Calculated properties

Calculations on Fe3Rh3Sn2 (Pmmm) with r2SCAN yield a magnetic moment per atom of 0.00 μB/atom.
With r2SCAN with independent particles and HSE06's gap, at 589 nm, we obtain for pyrochlore Y2Ti2O7 (gap: HSE06, wavelength: 589, thickness: 500) a sub-direct-gap refractive index n(589 nm) of 2.25 and an optical birefringence at λ = 589 nm (provided ħω is below the direct bandgap) of 0.000.